DFT results

With WC, we obtain for ordered Nb$_{0.5}$Ta$_{0.5}$ (Cmmm, orthorhombic) (on the lattice of NbMo) a theoretical band gap E$_{g}$ of 0.00 eV.

Calculations on SrLa$_{2}$SnO$_{6}$ (R-3, rhombohedral) (on the lattice of CaLa2SnO6) with HSE yield a theoretical band gap E$_{g}$ of 5.82 eV.

Calculations on W$_{2}$MoSe$_{3}$STe$_{2}$ (P1, triclinic) (Cm order with 42% unlike pairs) with evGW0@r²SCAN yield a theoretical band gap E$_{g}$ of 1.37 eV.

With HSE, we obtain for VNi2Se6 (C2/m) (on the lattice of VNi2Te6) a theoretical band gap E$_{g}$ of 0.00 eV.